| Crystal | System | Theory | Remark | Result |
|---|---|---|---|---|
| clean α-quartz SiO2(0001) with its dangling bonds closed by Si-O-Si linkages | reaction NH3 → NH2* + H* (dissociative adsorption), computational cell spanning 1.44 nm^2 | r2SCAN+rVV10 | another bond may react more easily; may be largely strain; charges from the smooth valence density | Q_Bader (gas-derived atoms, adsorbed products) -0.08 e |
| β-Si3N4(0001) with 6.0 F and 6.0 NH per nm² | etch step (*N)2SiF2 + HCl(g) → (*N)SiClF2 + *NH (HCl breaking the Si-N back bond; once the site has reacted with 1 HF; the site also has a dative bond to *NH2), 1.50 nm² cell | r2SCAN+rVV10 | other bonds change too; charges from the smooth valence density | combined Bader charge of the atoms originally in the gas phase, with the products still adsorbed -0.28 e |